Computed values

Compound & System & Method & Remark & ΔE vs. Pca2_1 [meV per formula unit] \\
\hline
antipolar orthorhombic HfO$_{2}$ (space group 61, Pbca) with Y occupying 12.5% of cation sites and compensating vacancies on 3.12% of O sites, dopant layers filling adjacent cation planes in turn along the polar phase's c axis & no applied stress or strain, modeled with a Hf$_{28}$Y$_{4}$O$_{62}$ cell & DFT-LDA & not checked against measurements; a more distorted form of the stress-free polar phase is lower & -21.5 \\
Si-doped antipolar orthorhombic Pbca Hf$_{0.25}$Zr$_{0.75}$O$_{2}$ with 3.12% of the cation sites occupied by Si & fully relaxed, single Zr$_{24}$Hf$_{7}$SiO$_{64}$ SQS & DFT (r2SCAN) & not checked against measurements & 4.3 \\
Pbca HfO$_{2}$ doped with 3.12% Sr on the cation sublattice, with 1.56% charge-compensating plus 1.56% uncompensated vacancies on the O sublattice & fully relaxed, single Hf$_{31}$SrO$_{62}$ SQS & HSE06 on r2SCAN+rVV10 geometries & not checked against measurements & -14.1 \\
orthorhombic antipolar Hf$_{0.25}$Zr$_{0.75}$O$_{2}$ (space group No. 61, Pbca) containing gallium on 12.5% of its cation sites and charge-balancing oxygen vacancies on 3.12% of its O sites & fully relaxed, single Zr$_{21}$Hf$_{7}$Ga$_{4}$O$_{62}$ SQS & r2SCAN+rVV10 & not checked against measurements; the polar phase is strongly distorted & 18.8 \\
nonpolar orthorhombic Pbcn polymorph of HfO$_{2}$ at cation fractions of 12.5% Y and 6.25% W & fully relaxed, single Hf$_{26}$Y$_{4}$W$_{2}$O$_{64}$ SQS & HSE06 on r2SCAN+rVV10 geometries & not checked against measurements & -9.6 \\
zinc and tungsten co-doped ZrO$_{2}$, antipolar orthorhombic phase (Pbca), at 3.12% and 3.12% of cation sites, respectively & fully relaxed, single Zr$_{30}$ZnWO$_{64}$ SQS & DFT-LDA & not checked against measurements & -13.2 \\
strontium and niobium co-doped HfO$_{2}$, antipolar orthorhombic phase (Pbca), at 3.12% and 6.25% of cation sites, respectively & fully relaxed, single Hf$_{29}$Nb$_{2}$SrO$_{64}$ SQS & DFT-LDA & not checked against measurements & -19.1 \\